Simulation summary

LuTa2Ru3 in P4/mmm | OFR2 | volume 16.3 Å³/atom
cubic MoIrGe in F-43m, cubic | HSE06 hybrid DFT (remark: without LO-TO splitting) | highest zone-center phonon 235 cm-1
CsNaMg2AsP in Imm2 | SCAN+rVV10 | volume 27.5 Å³/atom
hexagonal Ta3AlC2 in P63/mmc, hexagonal, ε_[1-100] = +1%, uniaxial | HSE06 hybrid DFT | calculated band gap 0.00 eV
rhombohedral Pd2Ag3 in R-3m, rhombohedral | DFT-LDA (remark: doubtful: it includes the strain energy of another functional's geometry) | formation energy -0.01 eV/atom
hexagonal Zr4B2SnGe in P-6m2, hexagonal | DFT (PBEsol) | bulk modulus 124 GPa
monoclinic VTiGe4 in C2/m, monoclinic | r2SCAN meta-GGA | calculated band gap 0.00 eV
rhombohedral BN, +2% biaxial strain parallel to (0001), zero out-of-plane strain | HSE06+BSE | binding energy of the lowest direct exciton 0.827 eV | energy of the lowest bright exciton 5.015 eV | refractive index at 589 nm with excitons 2.237 [measured: unstrained BN (hexagonal, P63/mmc): exciton binding energy 130 meV; unstrained BN (phase not stated): refractive index 2.117 (at 589 nm, cation coordination 4, mean if anisotropic)]
tetragonal Li5PS in P4/mmm, tetragonal, ε_[001] = -0.8%, uniaxial | rev-vdW-DF2 | volume 14.1 Å³/atom
FeRh2In in P4/mmm, at 12 GPa | HSE06 hybrid DFT (remark: without LO-TO splitting) | highest zone-center phonon 283 cm-1
monoclinic Bi3SbO2Se4 in Cm, monoclinic | r²SCAN+D3(BJ)-ATM | mean electronic relative permittivity 11.92 | long-wavelength refractive index (mean over directions) 3.453
monoclinic LiO8 in Cm, monoclinic, +3% [010]/[100] shear strain | r²SCAN+D3(BJ) | density of states within about 0.2 eV of the Fermi level 0.283 states/eV per atom
SiGe3 in R-3m | HSE06 hybrid DFT | formation energy 0.01 eV/atom
tetragonal CaMg2NP in P4/mmm, tetragonal | MS2 | hole mass (harmonic mean over directions) 0.136 m_e
monoclinic Mg2Bi2S4IBr in Cm, monoclinic | PET-MAD-S 1.6 (machine-learned potential) | formation energy -1.08 eV/atom
tetragonal GaAl3As4 in P-4m2, tetragonal | r2SCAN meta-GGA (remark: without LO-TO splitting) | highest zone-center phonon 395 cm-1